Computed values

HfZrGe2O8 in P2 / DFT-r2SCAN / electron effective mass: 0.50 electron masses
Zn2SSe in P3m1, uniaxial [11-20] strain of -0.75% / Stillinger-Weber (force field) / energy relative to the unstrained cell: 0.347 meV/atom / uniaxial stress, positive in tension: -0.693 GPa
MgZnO2 (magnesium zinc oxide) in R-3m, uniaxial [11-20] strain of -1.5% / DFT-PBEsol (remark: without LO-TO splitting) / highest zone-center phonon: 621 cm⁻¹
Ga3AlAs4 (gallium aluminum arsenide) in P3m1, uniaxial [0001] strain of -0.75% / GFN1-xTB (tight binding) / lowest optical phonon at the zone centre (negative if imaginary): 39.30 cm⁻¹
HfMoN2 (hafnium molybdenum nitride) in P-3m1, +1% (0001) biaxial strain / DFT-PBEsol / mean Fermi velocity: 3.868 10⁵ m/s
CsRbPb2I6 (cesium rubidium lead iodide) in P4/mmm, P = 6 GPa / DFT-HSE06 / computed smallest direct gap: 1.077 eV
Sb2Te2S in R3m / DFT (LDA) / formation energy: -0.15 eV per atom
La2FeCoSi2 (lanthanum iron cobalt silicide) in P-4m2 / DFT-r2SCAN (remark: doubtful: it includes the strain energy of another functional's geometry) / formation energy: -0.55 eV per atom